First-principles data

We ran SCAN on BaPbHfZrO6 [F-43m] and found that its effective mass of electrons is 0.38 m0. We ran DFT-HSE06 on an In_Ge center in perovskite zinc metagermanate [Pnma] (on 1 of 8 sublattice sites) and found that its calculated maximum gap around the Fermi energy is 3.321 eV, its calculated electronic gap between occupied and empty levels is 0.000 eV, its cell spin magnetic moment is 1 Bohr magnetons and its largest atomic spin magnetic moment is 0.167 Bohr magnetons. When a Bi_Y center in yttrium hexaboride [Pm-3m] (on 1 of 8 sublattice sites) is calculated with DFT (LDA) (remark: doubtful: it includes the strain energy of another functional's geometry), the substitution energy E_sub is 6.65 eV. We ran DFT-HSE06 on the (100) surface plane of Nb7Mo [I4/mmm] (slab thickness = 4.6 Å) (remark: doubtful: it includes the strain energy of another functional's geometry) and found that its surface energy is 2.42 J/m². When a neutral H vacancy in KH2CoPO5 [Pmn21] (40-atom cell) is calculated with DFT-r2SCAN, the cell spin magnetic moment is 13 Bohr magnetons and the largest atomic spin magnetic moment is 2.895 Bohr magnetons. When SrRu2O6 [P-31m] is calculated with DFT (LDA), the E_f is -1.82 eV atom⁻¹. We ran WC on the (110) surface plane of La2AgCu [Pmc21] (slab thickness = 7.3 Å) and found that its workfunction is 3.22 eV. We ran DFT-r2SCAN on Ni4ZnAl [C2/m] and found that its cell parameter a is 8.389 Å, its b lattice parameter is 2.595 Å and its cell length c is 6.771 Å.